DFT results

1. orthorhombic K$_{3}$LiP$_{2}$O$_{7}$ (010) (C222$_{1}$), top layer Li, then a half layer of K and 2 O, from the bulk band edges: r2SCAN ionization energy 4.97 eV